DFT results

- gaseous CrF4, name: chromium tetrafluoride: ωB97X-D3(BJ) r(Cr-F) (center to ligand) 1.700 Å, θ_min(F–Cr–F) 109 degrees, maximum F–Cr–F valence angle 110 degrees